Computed values

MoVSeTe3 [P3m1, trigonal], phosphorus replacing tellurium (P_Te) (site 1 of 3), 1 in 12
functional: r2SCAN+D3(BJ)
remark: doubtful: the average over energy may be far from the value at the Fermi level itself, and can even change the other way
D(E) averaged from about 0.4 eV below to about 0.4 eV above E_F: 0.356 states/eV per atom

LaSbO4 [Pbcn]
functional: PBE
remark: doubtful: it includes the strain energy of another functional's geometry
E_f: -2.10 eV atom⁻¹

GaAlNAs [P3m1], (11-20) surface, 10.6 Å film
functional: r2SCAN
calculated minimum vertical band gap: 0.637 eV

HfSnO4 (hafnium tin oxide) [P2_1/m, monoclinic], (0 1 0) surface, 7.0 Å film
functional: PBE0@PBE
CBM depth below vacuum: 3.64 eV

TiNbSi4 (titanium niobium silicide) [Amm2, orthorhombic], (0 1 0) surface, 3.5 Å film
functional: PBEsol
γ_surf: 2.28 J m-2

HfWO5 [Pm], under -1% of biaxial strain in the (001) plane (on the ordered crystal's own axes)
functional: PBEsol
remark: doubtful: the average over energy may be far from the value at the Fermi level itself, and can even change the other way
D(E) averaged from about 0.4 eV below to about 0.4 eV above E_F: 0.041 states/eV per atom

Cd2HgSTe2 [Imm2], (010) surface, 6.7 Å film
functional: LDA
CBM depth below vacuum: 4.59 eV

TaRhTe2S2, free-standing 2D crystal
functional: PBE
WF: 4.66 eV

AuLiTe4 [P2/c], (010) surface, 13.1 Å film
functional: PBE+D3(BJ)
CBM depth below vacuum: 3.66 eV

hexagonal La2O3(0001) surface [P-3m1, trigonal], 6.2 Å film
functional: revPBE
ionization potential (IP): 5.47 eV

HfWTi2O8 (hafnium tungsten titanium oxide) [Pmm2, orthorhombic], bismuth replacing titanium (Bi_Ti) (site 1 of 2), 1 in 4
functional: WC
remark: doubtful: the average over energy may be far from the value at the Fermi level itself, and can even change the other way
D(E) averaged from about 0.4 eV below to about 0.4 eV above E_F: 0.191 states/eV per atom

AuCuSn2 [Imm2], (010) surface, 15.7 Å film
functional: PET-OMat-S (machine-learned potential)
γ_surf: 0.87 J m-2

beta-MoGe2 [I4/mmm], (101) surface, 15.5 Å film
functional: PBEsol
D(E) averaged from about 0.2 eV below to about 0.2 eV above E_F: 0.481 states/eV per atom

SbAs3P3I3, free-standing 2D crystal
functional: PET-MAD-S 1.6 (machine-learned potential)
E_f: -0.01 eV atom⁻¹

Sr-Pt-In compound SrPtIn2 [Cmcm, orthorhombic]
functional: PBE
cell volume per atom: 25.2 Å³/atom

BiAsSe2Te [R3m, rhombohedral], free-standing 2D crystal, 1 layer
functional: PBE+D3(BJ)
average distance from each atom to its closest neighbor: 2.799 Å
thickness t measured between outermost atomic centres: 7.069 Å
length of lattice vector a: 4.013 Å

SrAl2Si2 (strontium aluminum silicide) [P-3m1, trigonal], (11-20) surface, 10.4 Å film
functional: WC
ionization potential (IP): 3.57 eV

ZnCdSi2O6 [Cm, monoclinic]
functional: MACE-MPA-0 (machine-learned potential)
VRH shear modulus G: 87.05 GPa
polycrystalline Young's modulus (Hill): 223.2 GPa
highest Γ-point phonon frequency of the simulation cell: 788.9 cm⁻¹
ΔH_mix relative to ZnSiO3 (C2/m) and CdSiO3 (C2/m): 5.257 meV per atom

GaAl4P5 [Cm], C substituting for P (site 3 of 5), 1 in 15
functional: SevenNet-0+D3(BJ) (machine-learned potential)
substitution energy: 2.23 eV

Pd [Fm-3m], (110) surface, 16.4 Å film
functional: r2SCAN
WF: 4.83 eV
experiment: work function = 5.2 eV (single crystal, (110) face, photoemission)

AuInSe2, neutral Au vacancy in a sheet, 36-atom cell
functional: PBEsol
calculated HOMO-LUMO energy gap ΔE_HL: 0.000 eV

Ru-Cu-Al compound RuCuAl4 [I422, tetragonal]
functional: PBEsol
remark: doubtful: it includes the strain energy of another functional's geometry
E_f: -0.31 eV atom⁻¹

HfZr2SiO8 [I-4, tetragonal], aluminum replacing silicon (Al_Si), 1 in 4
functional: PBEsol
calculated largest gap near E_F: 4.145 eV
calculated HOMO-LUMO energy gap ΔE_HL: 0.000 eV

AlGa3TeSeS2 [P1, triclinic]
functional: SevenNet-l3i5 (machine-learned potential)
VRH shear modulus G: 12.15 GPa
polycrystalline Young's modulus (Hill): 31.93 GPa
highest Γ-point phonon frequency of the simulation cell: 379.2 cm⁻¹
ΔH_mix relative to Al4TeSeS2 (Pm) and Ga4TeSeS2 (Pm): -12.06 meV per atom
Poisson's ratio from the Hill-averaged bulk and shear moduli: 0.314
polycrystalline longitudinal elastic wave velocity v_l: 3.384 km s⁻¹

PdNiSi2 (palladium nickel silicide) [P2_1/m, monoclinic], (0 0 1) surface, 5.8 Å film
functional: LDA
remark: doubtful: it includes the strain energy of another functional's geometry
γ_surf: 2.15 J m-2

Al4NPAs2 [Cm, monoclinic], antimony replacing phosphorus (Sb_P), 1 in 4
functional: HSE06
remark: doubtful: the step to a band edge, which was taken from another method's bands, may not hold here
calculated HOMO-LUMO energy gap ΔE_HL: 0.000 eV

WS2 (tungsten sulfide), vanadium replacing tungsten in a sheet, 8.33% V
functional: HSE06
remark: doubtful: the k-mesh, or the interpolation on it, may be too coarse
CBM depth below vacuum: 5.72 eV

HgZnSe2 [P3m1], (11-20) surface, 6.2 Å film
functional: LDA
ionization potential (IP): 5.95 eV

Ge11Si3 [P1], Sb substituting for Ge (site 6 of 11), 1 in 22
functional: PBE
remark: doubtful: it includes the strain energy of another functional's geometry
substitution energy: 0.68 eV

La-Al-In compound La2Al3In [Pmm2, orthorhombic]
functional: WC
D(E) averaged from about 0.4 eV below to about 0.4 eV above E_F: 0.558 states/eV per atom

Mg2SnBr6, sheet
functional: PBEsol
ionization potential (IP): 6.46 eV

Cu4InGa3O8 (copper indium gallium oxide) [P2/m, monoclinic], zinc replacing copper (Zn_Cu) (site 1 of 2), 1 in 8
functional: PET-OMat-S (machine-learned potential)
substitution energy: -0.03 eV